Calculated properties

Formula & Symmetry & Case & Functional & Remark & Result \\
\hline
gaseous TaCl4(OSiMe3) & - & name: tetrachloro(trimethylsiloxo)tantalum & ωB97X-D3(BJ) & - & maximum Cl–Ta–O valence angle 114 deg \\
reaction Ir(Cp)* + H* → Ir* + CpH* on Al/Ir-terminated IrAl(110) & - & - & RPBE//rev-vdW-DF2 & only an estimate, as no saddle converged & activation barrier with respect to the separately adsorbed reactants 3.12 eV \\
clean Cu(111) surface & - & reaction iPrOH → OiPr* + H* (by O-H scission; iPrOH = isopropanol), in-plane cell area 0.88 nm², pressure of the gas 10 Pa & transition-state theory on optB88-vdW//r²SCAN+rVV10 & r2SCAN+rVV10 missed its lab check on sticking probabilities; assumes that the H is carried off & log10 of the net rate per site in s⁻¹ at 150 °C, ignoring competing reactions -4.3; log10 of the net rate per site in s⁻¹ at 250 °C, ignoring competing reactions -3.3; log10 of the net rate per site in s⁻¹ at 350 °C, ignoring competing reactions -2.6; log10 of the net rate per site in s⁻¹ at 450 °C, ignoring competing reactions -2.1 \\
gas-phase ion-pair formation e⁻ + CoCp(N2) → CoCp⁻ + N2⁺ + e⁻ & - & - & ωB97M-V//ωB97X-D3(BJ) & not checked against measurements; a structure keeps a stray imaginary mode & thermochemical onset at 0 K 16.17 eV \\
gas-phase reaction Al(CH3)3 → Al(CH2)(CH3) + CH4 & - & - & transition-state theory on PBE0-D3(BJ) with Lindemann falloff & the same calculation in ωB97M-V missed its lab check on main-group rates & common logarithm of the gas-phase rate coefficient in s⁻¹ at 300 °C, N2 pressure 100 Pa -15.3 \\
cubic diamond (carbon) & - & Fe_i, charge state -2, free-carrier scattering neglected, defect concentration 1 × 10²⁰ cm⁻³ & PBEsol (partly with r²SCAN force constants) + T-matrix and Boltzmann transport & the same calculation in r2SCAN missed its lab check on dopants that give free carriers; from a small supercell, whose images affect the defect strongly & average inverse relaxation time for phonon-defect scattering at 4 THz 2.6 ns⁻¹; average inverse relaxation time for phonon-defect scattering at 6 THz 25 ns⁻¹; average inverse relaxation time for phonon-defect scattering at 8 THz 380 ns⁻¹; average inverse relaxation time for phonon-defect scattering at 12 THz 240 ns⁻¹; average inverse relaxation time for phonon-defect scattering at 16 THz 240 ns⁻¹; average inverse relaxation time for phonon-defect scattering at 24 THz 220 ns⁻¹ \\
bare amorphous InGaZnO4 substrate & - & O atom (bonded to Mo) of intact adsorbed MoO2Cl2, surface coverage 0.86 nm⁻² & r²SCAN on r²SCAN+rVV10 geometries & one small patch, and a learned potential made the glass; partly dissociated, with a bond stretched by over 18%; at best metastable, as a reacted form is lower & ground-state q_Bader(O) -0.71 e \\
bare Ru(0001) & - & reaction Ru(cymene)(chd) → Ru(cymene)* + chd* (Ru(cymene)(chd) = (1,3-cyclohexadiene)(p-cymene)ruthenium) at a full inhibitor layer of butanethiol (bound by BuSH → C4H9S* + ½ H2; 5.7 per nm²), less one molecule per cell,, 1.57 nm² cell, gas at 10 Pa & transition-state theory on r²SCAN+rVV10 & not checked against measurements; from a constrained structure, not a true saddle; with estimated vibrations & log10(ν / s⁻¹) of the reaction out of the adsorbed state at 250 °C 12.3; log10 k_fwd (k_fwd in s⁻¹, adsorbed reactant) at 250 °C -43.6 \\
β-Si3N4(0001) with 6.0 NH2 and 6.0 NH per nm² & - & In atom (bonded to 3 Cl, and to N of the surface) of intact adsorbed InCl3, coverage 0.67 per nm² & HSE06 ΔSCF on r²SCAN+rVV10 geometries & not checked against measurements & In 3d5/2 chemical shift referenced to the indium atom bonded to 3 Cl in the free InCl3 molecule -3.58 eV \\
a Ge dangling bond (backed by two Si and one Ge) near the interface of SiO2 on relaxed Si0.25Ge0.75(001) & - & 0.9 Å into the Si0.25Ge0.75 from interface 1, total charge +1, reaction: Ge-H + H in a bond of the channel → bare Ge + H2 & HSE06 hybrid DFT & one path at one site in one model; this method missed its lab check & Ea (forward) 1.11 eV; reverse barrier 0.44 eV; reaction energy, ΔE 0.67 eV \\
B2 PdCu & No. 221 & - & r2SCAN meta-GGA & not checked against measurements & combined area of the spin-up and spin-down Fermi surfaces 31.2 Å⁻²; ⟨vF⟩ 7.25 ×10⁵ m/s; DOS at EF 0.616 states/(eV atom) \\
aqueous-phase rupture of the Si–O linkage by H2O, facilitated by H3PO4, in aluminum silicate modeled as the cluster Si(OH)3-OAl(OH)2(H2O) & - & associative pathway, 3 additional explicit waters, etchant concentration 1 mol/L & ωB97M-V/SMD//B3LYP-D4 & this method missed its lab check; includes the metal's uptake of water; the metal may hold too few waters; forms with a further bridge, which can be much lower, were left out & electronic energy of INT3 (adduct) relative to the separated reactants -31.5 kJ mol⁻¹; TS4 electronic energy relative to infinitely separated reactants (Si-O bond scission) -26.2 kJ mol⁻¹; electronic energy of the post-reaction complex with respect to the separated reactants -57.2 kJ mol⁻¹ \\
interstitial Ru in amorphous Nb2O5 & - & q = +2, ensemble mean over amorphous models, lowest-energy site in each & r2SCAN meta-GGA & this method missed its lab check; a learned potential made the glass; an electronic state is unsure & distance from Ru to its nearest neighbor 2.01 angstrom \\
hydroxylated monoclinic ZrO2(001), with 7.5 bridging OH per nm² & - & reaction O-H* + O-Hf(NMe2)3* → (O)2Hf(NMe2)2* + HNMe2 (later ligand exchange; following O-H* + Hf(NMe2)4 → O-Hf(NMe2)3* + HNMe2; the grafted Hf is bonded to two O and one OH of the surface), 1.07 nm² cell & HSE06-D3(BJ)//r²SCAN+rVV10 & not checked against measurements & best-site reaction energy, products separated 0.50 eV \\
gaseous pentakis(dimethylamido)niobium (Nb(NMe2)5) & - & C atom (bonded to 3 H and N; one of 10 alike), molecule in isolation & r²SCAN+rVV10 & - & shortest C–H bond 1.09 angstrom; longest C–H bond 1.10 angstrom; d(C–N) 1.45 angstrom \\
Al(dmap)(CH3) adsorbed on Al-terminated θ-CuAl2(001) precovered with 10.9 O per nm² & - & 1.83 nm² cell, dmap: 1-dimethylamino-2-propoxide & RPBE//rev-vdW-DF2 & the same calculation in rev-vdW-DF2 missed its lab check on clean surfaces; the surface itself rearranges; the layer rearranges into a lower form than its reference; the clean surface's cell may differ in width & weakening of adsorption relative to the clean surface (positive if weaker) -0.69 eV \\
ferroelectric lithium tantalate & - & B_O & r²SCAN with HSE06 band edges & such peaks were too low in GaN & peak emission energy Eem for hole capture at charge +3 (if radiative) 1.25 eV \\
Si (Fd-3m) with Tl on 3.12% of the Si sites (1.5×10²¹ cm⁻³) & - & periodic array of neutral dopants, at the undoped r2SCAN lattice, no spin-orbit coupling & LAK on r²SCAN geometries & the same calculation in HSE06 missed its lab check & theoretical Eg(charged) − Eg(neutral) for the undoped host with as many holes in jellium 0.032 eV; optical effective mass of the undoped host with the same number of holes in a jellium background 0.411 m0; unscreened intraband plasma energy ħω_p of the undoped host cell charged with an equal number of holes in jellium 2.28 eV \\
interstitial Ga atom in a-SiOₓ (x = 1.5) & - & q = +3, midgap Fermi level, mean over the most stable site in each supercell & PBEsol on r²SCAN geometries & not checked against measurements; the glass is a bond-switching model; charge or spin leaves the guest in some cells & solution energy relative to bulk Ga 6.69 eV; E_sol vs. isolated Ga atom 3.63 eV \\
stack of MoSe2, MoSe2 and WSe2 (bottom to top) in AbA BaB CbC stacking & - & site order bottom to top, uppercase = anion, coherently strained layers & DFT-LDA & not checked against measurements & lattice constant 3.247 angstrom; potential step (top vacuum minus bottom vacuum) 112.4 mV; out-of-plane 2D polarization (positive upward) 0.995 pC/m \\
a-In–Ga–Zn–O with cation ratio In:Ga:Zn = 1:2:1 & - & O atom (bonded to 3 In and 1 Zn; 3.26 Å from the defect) at an O vacancy (charge 0; the missing O was bonded to 1 In, 2 Ga and 1 Zn; nearest metals Ga at 1.6 Å, In at 1.7 Å, Ga at 2.5 Å, Zn at 2.6 Å and In at 3.8 Å) & r2SCAN meta-GGA & not checked against measurements; a learned potential made the glass; with the core hole its sign may differ & initial-state O 1s core-level binding energy shift relative to the O average in the defect-free film -0.50 eV; initial-state O 1s core-level binding energy shift relative to the same atom in the defect-free structure -0.16 eV \\
clean W(110) surface & - & reaction Mo(NMe2)4 → C8H23MoN4* + H* (by C-H scission; Mo(NMe2)4 = tetrakis(dimethylamido)molybdenum) at a full inhibitor layer of (dimethylamino)trimethylsilane (bound by SiMe3(NMe2) → SiC5H14N* + ½ H2; 2.0 per nm²), in-plane cell area 1.48 nm², pressure of the gas 10 Pa & transition-state theory on optB88-vdW//r²SCAN+rVV10 & not checked against measurements; a product has no bond to the surface, and might desorb; an unconfirmed saddle; with estimated vibrations & log kb (base 10, backward reaction, s⁻¹) at 250 °C -4.0 \\
amorphous SiO2 with 4.1 F per nm² & - & full inhibitor layer of aniline (bound by aniline + F* → C6H6N* + HF), 1.45 nm² cell, 3.4 molecules per nm² & r²SCAN+rVV10 & this method missed its lab check on layers' densities and losses; one patch of a glass that a learned potential made; the full layer is unfavourable at 200 °C and 100 Pa; the slab has a lower form; this layer may not form & mean reaction energy, ΔE_rxn, per molecule 0.53 eV; ΔE for re-adding the most weakly bound molecule to the layer 0.53 eV \\
reaction Rh(acac)2* + O* → Rh(acac)* + CH3C(O)2CHC(CH3)O* on Rh(211) & - & acac: acetylacetonate & rev-vdW-DF2 & DFT didn't follow the whole path; further bonds break past the saddle & d(Rh–O) at the transition state for the bond being cleaved 3.45 angstrom; forming C-O bond distance at the TS 1.94 angstrom; modulus of the imaginary harmonic frequency of the transition structure on a rigid slab 449 cm-1; transition-state net Bader charge of the adsorbate -1.17 e; change in forward activation energy on including zero-point energy -0.03 eV \\
gaseous SnMe3Br & - & name: bromotrimethyltin & ωB97M-V//ωB97X-D3(BJ) & - & bromine 4p content of the orbital vacated by vertical electron removal 66 %; carbon 2p content of the orbital vacated by vertical electron removal 27 %; RMS radius of the orbital vacated by vertical ionization 2.1 angstrom \\
gas-phase dissociative electron attachment e⁻ + BH(NHMe)2 → B(NHMe)2⁻ + H & - & - & B2GP-PLYP-D3(BJ)//ωB97X-D3(BJ) & not checked against measurements & thermochemical onset at 0 K 4.45 eV \\
ordered Sc0.125Al0.875N & No. 8 & Cr_Sc, ordered alloy & DD-RSH-CAM & - & nearest-neighbour Cr–N distance, charge state -1 2.04 angstrom; Cr off-site displacement, q = -1 0.07 angstrom \\
gaseous ZrMe2 & - & - & PBE0-D3(BJ) & a ground state's spin is unsure & interatomic distance between the central zirconium atom and the carbon atom of the ligand 2.177 angstrom; intrinsic atomic orbital charge on the central Zr 0.72 e; net atomic charge of the central zirconium atom by Bader partitioning 1.14 e \\
a-In–Ga–Zn–O with cation ratio In:Ga:Zn = 2:3:1 & - & In atom (bonded to 6 O at 2.10 to 2.49 Å), defect-free quenched configuration #1 & r2SCAN meta-GGA & such values missed their lab check, which had only other elements; a learned potential made the glass & ¹¹⁵In nuclear quadrupole coupling constant (C_Q) -183 MHz; EFG tensor asymmetry 0.50 \\
the reaction Ru(Me-amd)2(CO)* → Ru(Me-amd)(CO)* + Me-amd* on Ru/Si-terminated CsCl-type RuSi(110) & - & Me-amd: N,N'-dimethylacetamidinate & rev-vdW-DF2 & this method missed its lab check & activation energy from the adsorbed reactant 0.62 eV \\
ferroelectric orthorhombic (Pca2_1) ZrO2 with 3.12% uncompensated oxygen vacancies (per O site) & - & σ = 0, Zr32O62 simulation cell, monodomain, direction 1 = longest axis, direction 3 = +P defined from the fluorite structure & r2SCAN meta-GGA & not checked against measurements & piezoelectric strain coefficient d33 -3.5 pm/V; piezoelectric strain coefficient d31 -2.7 pm/V; piezoelectric strain coefficient d32 -2.8 pm/V; piezoelectric strain coefficient d15 -3.2 pm/V; piezoelectric strain coefficient d24 8.4 pm/V; effective d33,f of a film clamped by its substrate, along c -5.29 pm/V \\
S-site OH substitutional in a freestanding trigonal-prismatic (2H) MoS2 monolayer & - & - & rev-vdW-DF2 & - & thermodynamically stable charge state with the Fermi level at mid-gap 1 e \\